First-principles data

Task: estimate the HSE06 on r2SCAN geometries (VASP) result for He interstitial at the (111) intrinsic stacking fault in InSb in F-43m, no. 216 (charge 0, relative to its lowest site in the bulk) (remark: not checked against measurements).
Answer: site energy at 2.0 Å from the fault center toward the anion face, next to 3 In and 3 Sb -0.100 eV

Task: estimate the LAK + Boltzmann transport with a constant mean free path result for beta-MgAgSb in P4/nmm (r2SCAN structure) (remark: not checked against measurements).
Answer: transverse Lorentz-force magnetoresistance Δρ/ρ (mean over three axes, B × MFP = 100 T nm) 1.6 %, transverse Lorentz-force magnetoresistance Δρ/ρ (mean over three axes, B × MFP = 1000 T nm) 74 %, longitudinal orbital MR (three-axis average, field × mean free path = 100 T nm) 0.22 % and longitudinal orbital MR (three-axis average, field × mean free path = 1000 T nm) 4.1 %

Task: estimate the RPBE ΔSCF on r2SCAN+rVV10 geometries result for a surface Ru atom (bonded to 9 Ru, and to Cl of the adsorbate; level with the adsorbate-free surface's top heavy atom; one of 4 alike) beside intact adsorbed MoO2Cl2 on clean Ru(0001) surface (coverage 0.99 per nm²) (remark: its lab check passed, but had no case like this; partly dissociated, with a bond stretched by over 18%; at best metastable, as a reacted form is lower).
Answer: Ru 3d5/2 XPS peak position on a Fermi-referenced binding-energy scale calibrated with one measured line 279.68 eV and Ru 3d5/2 core-level shift with respect to the substrate line -0.31 eV

Task: estimate the r2SCAN+rVV10 on rescaled PBEsol geometries result for the [1-10]-oriented step edge on the (110) face of Cu in Fm-3m, no. 225 (unreconstructed, one layer high, from the vicinal (3 3 -1) surface with terraces 5.3 Å wide) (remark: this method missed its lab check).
Answer: step formation energy E$_{step}$ per unit cell along the step 23 meV and step formation energy β per unit length 9.1 meV/Å

Task: estimate the r2SCAN meta-GGA result for a Zn atom (bonded to 5 O; 2.73 Å from the defect) at an O vacancy holding one H (charge -1; as H on metal; the missing O was bonded to 1 In and 3 Ga; nearest metals Ga at 1.8 Å, Ga at 2.2 Å, In at 2.2 Å, Ga at 2.4 Å and Ga at 3.0 Å) in amorphous In-Ga-Zn oxide (In:Ga:Zn = 1:3:2) (remark: such values missed their lab check; a learned potential made the glass; metals trap two of the electrons, and in HSE06 such forms are almost never as stable as charge +1; includes a lasting rearrangement of the glass).
Answer: electric quadrupole interaction constant C_Q(⁶⁷Zn) -20.3 MHz and quadrupolar asymmetry 0.66

Q: What does LDA on r2SCAN+rVV10 geometries give for substitutional La on the Hf site paired with one oxygen vacancy at the head-to-tail 90° (011) domain wall in Pca2₁ HfO$_2$ (a twin that exchanges b and c, by the operation (a,c,b), charge +1, defect at (0.5, 0, 0.5) and (0.25, -0.25, 0.75) of the non-polar parent's cell, 3-fold O site, one defect per 74 Å² of wall, wall moving with oxygen staying in its cation tetrahedron) (remark: not checked against measurements)?
A: The pristine-wall migration barrier for the same area of wall is 0.088 eV.

Q: What does r2SCAN meta-GGA give for hydrogen interstitial defect in a-In-Ga-O, In/Ga = 1/5 (charge -1, with H bonded to Ga at 1.58 Å, Ga at 1.93 Å, and 2.26 Å from the nearest O) (remark: a learned potential made the glass; this method's wavenumbers just missed their lab check)?
A: The highest-frequency H vibrational mode (harmonic) is 1875 1/cm and the net Bader charge of H is -0.43 e.

Task: estimate the PBEsol ΔSCF on r2SCAN+rVV10 geometries result for a C atom (in C2H4O; bonded to 3 H and C) of reacted MeCHO (bonded to the surface, from which H2O came loose) on amorphous Al$_2$O$_3$ with 7.2 OH groups/nm² (coverage 0.90 per nm²) (remark: one small patch, and a learned potential made the glass; the surface is metastable, as it has a lower form; other products may be lower).
Answer: C 1s binding energy (referenced to the vacuum level of the adsorbate-free surface, calibrated to one measured line) 289.79 eV

Q: What does B2GP-PLYP-D3(BJ)//ωB97X-D3(BJ) give for gaseous FeI (name: iron monoiodide) (remark: not checked against measurements; a ground state's spin is unsure; probably a little low, as the bonds to iodine come out too short)?
A: The vertical electron affinity is 1.51 eV.

Q: What does LC-ωPBE-D3(BJ)/SMD//B3LYP-D4 give for Si–O hydrolysis (cluster: Si(OH)$_3$-OSi(OH)$_3$, model for: SiO$_2$, reagent and solvent: water) (4 further explicit waters, in pure water, associative path) (remark: this method missed its lab check; in ωB97M-V/SMD it lies below a neighboring minimum, so is no barrier from that side)?
A: The ΔG(separated reactants → TS1) for Si-O formation with 2 H transfers at 25 °C is 72.7 kJ mol⁻¹ and the ΔG‡ of the second TS (Si–O scission with H transfer, 25 °C) measured from the separated reactants is 74.3 kJ mol⁻¹.

Q: What does PBE0-D3(BJ)//ωB97X-D3(BJ) give for the process e⁻ + Si(SiH$_3$)F$_3$ → SiF$_3$ + SiH$_3$⁻ (dissociative attachment, gas phase) (remark: not checked against measurements)?
A: The thermochemical threshold E$_{th}$(0 K) is 2.11 eV.

Q: What does RPBE//PBE0-D3(BJ) give for the gas-phase reaction RhI3 → RhI2 + I (remark: not checked against measurements; a ground state's spin is unsure)?
A: The reaction enthalpy Δ$_r$H at T = 298 K is 158.3 kJ mol⁻¹.

Q: What does r2SCAN-D4//ωB97X-D3(BJ) give for the gas-phase dissociative ionization e⁻ + RuClBr → RuCl + Br⁺ + 2 e⁻ (remark: not checked against measurements; includes a large, rough spin-orbit shift)?
A: The thermochemical threshold E$_{th}$(0 K) is 15.51 eV.

Task: estimate the DFT (PBEsol) result for N substituting for Si in an off-center position in HfSi in Pnma, no. 62 (remark: not checked against measurements).
Answer: relative formation energy of N (most stable site = 0) under extreme Hf-rich conditions, at which a native defect forms at no energy cost 0.00 eV, relative formation energy of N (most stable site = 0) under extreme Si-rich conditions, at which a native defect forms at no energy cost 1.47 eV and formation energy above that of the most favorable N site, for chemical potentials at the middle of their allowed range 0.00 eV

Task: estimate the rev-vdW-DF2//r2SCAN+rVV10 result for GaMe3 adsorbed on bare amorphous InGaZnO4 (coverage 0.86 per nm², reacted: split into GaC2H6 (on O) and CH3 (on Ga), 1 Ga-C bond opened) (remark: not checked against measurements; one small patch, and a learned potential made the glass; other products may be lower).
Answer: E$_{ads}$ for reactive adsorption from the gas phase (negative if exothermic) -2.34 eV

Q: What does transition-state theory with Eckart tunneling on PW6B95-D3(BJ)//ωB97X-D3(BJ) give for the gas-phase reaction HfCpCl3 + Si(OH)2(OSiH3)2 → Hf(OSi(OH)(OSiH3)2)Cl3 + CpH (second reactant: a molecular model of a geminal silanol; surface modeled: silica) (remark: not checked against measurements; another of the model's groups binds in the highest saddle, which may lie too low; part of the path wasn't followed, so the barrier may be higher)?
A: The log₁₀[k$_∞$(100 °C)/(cm³ molec⁻¹ s⁻¹)] is -23.7, the log₁₀[k$_∞$(200 °C)/(cm³ molec⁻¹ s⁻¹)] is -22.6, the log₁₀[k$_∞$(300 °C)/(cm³ molec⁻¹ s⁻¹)] is -21.8 and the log₁₀[k$_∞$(400 °C)/(cm³ molec⁻¹ s⁻¹)] is -21.2.

Q: What does r2SCAN+rVV10//PBE0-D3(BJ) give for the gas-phase reaction TaI4 → TaI3 + I (remark: not checked against measurements)?
A: The reaction enthalpy Δ$_r$H at T = 298 K is 305.3 kJ mol⁻¹.

Task: estimate the r2SCAN meta-GGA result for a Zn atom (bonded to 3 O; 3.95 Å from the defect) at an O vacancy (charge +2; the missing O was bonded to 2 Ga and 1 Zn; nearest metals Ga at 1.7 Å, Zn at 1.9 Å, Ga at 1.9 Å, Zn at 3.3 Å and In at 3.3 Å) in amorphous mixed oxide of indium, gallium and zinc in the atomic proportions 1:1:2 (remark: not checked against measurements; a learned potential made the glass; the structure isn't a minimum in HSE06; includes a lasting rearrangement of the glass; without the cell's charged background, about 0.2 eV higher per unit of positive charge; with the core hole its sign may differ).
Answer: initial-state chemical shift of the Zn 1s binding energy from its mean in the defect-free film 0.58 eV and Zn 1s BE shift (initial state only, same atom, defective minus pristine) 0.11 eV

Task: estimate the r2SCAN+rVV10//rev-vdW-DF2 result for the reaction SiH2CH3* → CH3* + SiH2* on Ni/Si-terminated NiSi(111) (remark: the same calculation in rev-vdW-DF2 missed its lab check).
Answer: transition-state energy relative to the adsorbed reactant 0.82 eV

Q: What does rev-vdW-DF2//r2SCAN+rVV10 give for the reaction O-SiMe3* + Hf(NEtMe)4 → O-Hf(NEtMe)3* + SiMe3(NEtMe) (inhibitor's displacement; following O-H* + SiMe3(NMe2) → O-SiMe3* + HNMe2; the grafted Si is bonded to one O of the surface) on α-cristobalite SiO2(101) with 4.9 single silanols per nm² (1.63 nm² cell) (remark: not checked against measurements; a higher saddle may lie on the way; other bonds change too)?
A: The reverse barrier from the adsorbed products is 2.09 eV.

Q: What does CCSD(T)//ωB97X-D3(BJ) give for the gas-phase DEA reaction OsO$_4$ + e⁻ → OsO$_3$ + O⁻ (remark: not checked against measurements; some of this molecule's thresholds have a large triples correction)?
A: The thermochemical threshold E$_{th}$(0 K) is 3.04 eV.

Task: estimate the LAK on r2SCAN geometries result for an O atom (bonded to 1 In and 3 Zn at 1.97 to 2.16 Å) in amorphous mixed oxide of indium, gallium and zinc in the atomic proportions 1:1:4 (defect-free, quenched sample 3) (remark: such values missed their lab check; a learned potential made the glass).
Answer: ¹⁷O C_Q 2.04 MHz

Task: estimate the r2SCAN+rVV10 result for a surface Ti atom (bonded to 5 N, and to Si of the adsorbate; 0.1 Å below the adsorbate-free surface's top heavy atom) beside intact adsorbed Si2Cl6 on bare (100) face of TiN (coverage 0.86 per nm²) (remark: partly dissociated, with a bond stretched by over 18%).
Answer: smallest bond length d(Ti–N) 2.05 Å, longest Ti–N bond length 2.22 Å and d(Ti–Si_ads) 2.70 Å

Task: estimate the optB88-vdW//rev-vdW-DF2 result for the reaction CH3C(CH2)NCCHN* → CH3C(CH)NCCHN* + H* on Al/Co-terminated CoAl(110) (remark: not checked against measurements).
Answer: reaction energy E$_{rxn}$, non-interacting separate adsorbates -0.32 eV

Q: What does transition-state theory on optB88-vdW//r2SCAN+rVV10 give for the reaction MoO2Cl2 → MoO2Cl* + Cl* at a full inhibitor layer of acetic acid (bound by AcOH → C2H3O2* + H*; 3.2 per nm²), less one molecule per cell, on clean (001) surface of C54-type TiSi$_2$ (1.57 nm² cell, gas at 10 Pa) (remark: not checked against measurements; the slab has a lower form; with estimated vibrations)?
A: The log10 of the rate constant from the adsorbed state in s⁻¹ at 400 °C is 12.7.

Q: What does HSE06 hybrid DFT give for an O vacancy near where SiO$_2$ meets the (11-20) face of 4H-SiC (4.7 Å into the amorphous SiO2 from interface 2, at a site bonded to 2 Si, Fermi level at the VBM of 4H-SiC, against O2 molecules) (remark: one site in one model; not converged with the cell's size; not checked against measurements)?
A: The formation energy (q = +2) is 3.44 eV.

Task: estimate the r2SCAN meta-GGA result for vacancy-assisted Si migration in TiC in Fm-3m, no. 225 (on Ti's site, paired with a vacancy of Ti) (remark: not checked against measurements; an upper bound; a lower path may be missing; activation energies built on it missed their lab check).
Answer: E$_m$ (3D) 4.82 eV and peak energy of the highest impurity–vacancy exchange step, measured from the most strongly bound impurity–vacancy pair 3.67 eV

Q: What does DD-RSH-CAM give for a Cr-on-Sn substitution in cassiterite (SnO$_2$) (remark: this charge state isn't settled)?
A: The r$_{min}$(Cr–O), charge state q = +2 is 1.88 Å, the off-center displacement of Cr (charge state +2) is 0.16 Å, the r$_{min}$(Cr–O), charge state q = +1 is 1.88 Å, the off-center displacement of Cr (charge state +1) is 0.10 Å, the r$_{min}$(Cr–O), charge state q = 0 is 1.94 Å and the off-center displacement of Cr (charge state 0) is 0.00 Å.

Task: estimate the HISS result for an O vacancy with added N near the interface of amorphous Al2O3 on amorphous InGaZnO4 (0.2 Å into the amorphous InGaZnO4 from interface 1) (remark: one site in one model; a metastable level in HSE06; the same calculation in HSE06 missed its lab check).
Answer: (+1/0) charge transition level above the VBM of amorphous InGaZnO$_4$ 2.41 eV

Task: estimate the rev-vdW-DF2 result for CNH2 adsorbed on Ni(111) (remark: this method missed its lab check).
Answer: energy of formation from CH$_4$(g), NH$_3$(g) and H$_2$(g) 0.91 eV

Q: What does ωB97M-V/SMD//B3LYP-D4 give for the first intermediate in the aqueous oxidation of the Si-H bond of Si(SiH3)(OH)2-H (a cluster model of silicon) by peracetic acid (3 further explicit waters, etchant at 1 mol/L, multistep oxidation; at this point: adduct)?
A: The WBI(Si–H_leaving) is 0.85, the central Si atomic charge (IAO) is 1.23 e and the leaving H atom charge (IAO) is -0.22 e.

Task: estimate the r2SCAN meta-GGA result for a free-standing (100) nanofilm (thickness 0.41 nm) of Ag in Fm-3m, no. 225 (2 atomic layers, 300 K, current along [001]) (remark: not checked against measurements).
Answer: conductance per unit width in the ballistic limit 5.33 G₀/nm, ballistic conductance normalised to cross-sectional area 1.01 ×10¹⁵ S/m², area-normalized ballistic conductance relative to bulk 1.18 and conductivity relative to bulk at the same constant relaxation time 1.08